DFT results

At the r²SCAN shifted to the HSE06 gap level, BiIn2SbO8 (space group Cmmm) shows a refractive index at 589 nm for light polarized along a of 2.42, a nb(589 nm) of 2.32 and a refractive index along the c axis at 589 nm of 2.29.
According to r²SCAN shifted to the HSE06 gap, LaHfSbO₆ (space group P312) has an ordinary index no at 589 nm (E ⊥ c) of 1.95 and a refractive index along the c axis at 589 nm of 1.89.
According to r²SCAN+rVV10 shifted to the HSE06 gap, C₁₂H₁₃N₃O₃ (space group P1̄) has a refractive index for 589 nm light polarised at an angle of 12° to the a-axis of 1.61, an index of refraction at 46° to the b-axis for a wavelength of 589 nm of 1.99 and a refractive index at 589 nm at 37° to the c axis of 3.35.
At the r²SCAN+rVV10 shifted to the HSE06 gap level, C₁₁H₁₂NO₅P (space group P2₁) shows a refractive index at 589 nm at 10° to the c axis of 1.58, a nb(589 nm) of 1.76 and a refractive index for 589 nm light polarised at an angle of 20° to the a-axis of 1.78.
At the r²SCAN shifted to the HSE06 gap level, La2Be2O5 (space group C2/c) shows a refractive index for 589 nm light polarised at an angle of 34° to the a-axis of 1.98, a nb(589 nm) of 2.01 and a refractive index at 589 nm at 32° to the c axis of 2.04.
According to r²SCAN+rVV10 shifted to the HSE06 gap, Ba6P2NBr3 (space group C2/m) has an index of refraction at 589 nm for light polarized perpendicular to the ab-plane of 2.53, a nb(589 nm) of 2.70 and a refractive index at 589 nm for light polarized along a of 2.71.
According to r²SCAN shifted to the HSE06 gap, CaScAlSiO6 (space group P21/c) has a refractive index for 589 nm light polarised at an angle of 50° to the a-axis of 1.73, a refractive index at 589 nm at 34° to the c axis of 1.75 and a nb(589 nm) of 1.75.
According to r²SCAN shifted to the HSE06 gap, YGeS₃ (space group P2₁/c) has a refractive index for 589 nm light polarised at an angle of 21° to the a-axis of 2.69, a nb(589 nm) of 2.71 and a refractive index at 589 nm at 12° to the c axis of 2.72.